Simulation summary

compound & symmetry & system & functional & remark & result \\
\hline
PtZnO2 & P4/nmm, tetragonal & - & DFT-r2SCAN & doubtful: it includes the strain energy of another functional's geometry & heat of formation -0.68 eV atom⁻¹ \\
Ge3ZrO8 & P-4m2 & on the lattice of Hf3ZrO8 & DFT-PBE & - & calculated electronic band gap 0.00 eV \\
MgCdGa & I-4m2, tetragonal & - & DFT-PBE & - & calculated electronic band gap 0.00 eV \\
Hf2ZrS2Se4 & - & atomically thin sheet, ε_biax = +1% in plane & MACE-MPA-0+D3(BJ) (machine-learned potential) & - & strain energy 1.959 meV atom⁻¹; avg. in-plane σ_2D (tension > 0) 0.769 N/m \\
NaCl-type AgF & - & - & WC & - & mean Fermi velocity ⟨v_F⟩ 2.056 10⁵ m/s \\
Sc2Te3 & - & atomically thin sheet, uniaxially strained by +2% along a shortest lattice vector & DFT-PBE & - & average distance from each atom to its closest neighbor 2.886 Å; thickness t measured between outermost atomic centres 6.854 Å; minimum first-shell distance around Te 2.845 Å; longest Te–neighbour distance in the first coordination sphere 3.088 Å; in-plane lateral strain -0.455 % \\
ordered Hf0.5Ti0.5SiO4 & I-4m2, tetragonal & +2.4% equibiaxial strain in (001) & PET-OMat-S (machine-learned potential) & - & strain energy 12.45 meV atom⁻¹; average in-plane stress (tensile positive) 7.398 GPa \\
PdPt2 & Immm & on the lattice of PdNi2 & DFT-PBEsol & - & calculated electronic band gap 0.00 eV \\
Sn4C3Ge & P-43m, cubic & - & MACE-MPA-0 (machine-learned potential) & - & empirically predicted hardness H_V 5.775 GPa; polycrystalline longitudinal sound velocity 4.920 km s⁻¹; polycrystalline transverse sound velocity 2.462 km s⁻¹; θ_D from elastic constants 307.1 K \\
ordered Ta0.5Nb0.5P2 & Cm, monoclinic & uniaxial [100] strain of +2.4% & DFT-PBEsol & - & longest Nb–neighbour distance in the first coordination sphere 3.236 Å; mean transverse normal strain -0.516 % \\
Ta2O5 & I4/mmm, tetragonal & - & DFT-PBE & doubtful: it includes the strain energy of another functional's geometry & energy relative to the Pmm2 phase 57.54 meV atom⁻¹ \\
InAlO3 & Pm-3m, cubic & - & DFT (LDA) & doubtful: it includes the strain energy of another functional's geometry & heat of formation -2.14 eV atom⁻¹ \\
NbWTa2Se8 & P3m1 & at 6 GPa & PBE+D3(BJ) & - & V/N 19.2 Å³ per atom \\
LaYO3 & C2/m & -1% biaxial strain in the (001) plane & PW91 & - & harmonic average of the effective mass of holes over crystal directions 1.918 mₑ \\
ordered RbGeCl1.5Br1.5 & P-4m2, tetragonal & - & HSE06@PBE & - & calculated minimum vertical band gap 0.860 eV \\
LuGa2AlO6 & R3, rhombohedral & - & HSE06@PBE & - & calculated electronic band gap 5.05 eV \\